Calculated properties

Task: estimate the r2SCAN result for a disordered solid solution of Co₀.₇₅Mn₀.₂₅Si (#198).
Answer: mean separation between nearest-neighbor cobalt atoms 2.71 angstrom, mean nearest-neighbour Co–Mn distance 2.73 angstrom, mean nearest-neighbour Co–Si distance 2.37 angstrom, mean separation between nearest-neighbor manganese atoms 2.69 angstrom and mean nearest-neighbour Mn–Si distance 2.38 angstrom

Q: What does r2SCAN with HSE06 band edges give for a nitrogen atom occupying an oxygen lattice site (NO) in monoclinic AsInLi₄O₆ (#5) (growth environment most conducive to this defect, lattice site 4c (0.22, 0.3, 0.73))?
A: The charge-state +1 formation energy (EF at the VB maximum) is 1.78 eV, the charge-state 0 formation energy (EF at the VB maximum) is 2.96 eV and the charge-state -1 formation energy (EF at the VB maximum) is 5.33 eV.